When a surface Ir atom (bonded to 9 Ir, and to Ta of the adsorbate; 0.1 Å above the adsorbate-free surface's top heavy atom) beside the adsorbed product of the step TaCl5 → TaCl4* + Cl* on bare Ir(111) slab (at a coverage of 0.98/nm²) is calculated with r2SCAN ΔSCF on r2SCAN+rVV10 geometries (remark: its lab check passed, but had no case like this; the product may have lower forms), the Ir 4f7/2 core-level binding energy (CLBE, Fermi-level reference, aligned to one measured peak) is 60.69 eV, the Ir 4f7/2 BE shift from the substrate signal is -0.12 eV, the initial-state Ir 4f7/2 chemical shift referenced to the substrate signal is -0.37 eV and the final-state contribution to the Ir 4f7/2 core-level shift relative to the substrate peak is 0.25 eV.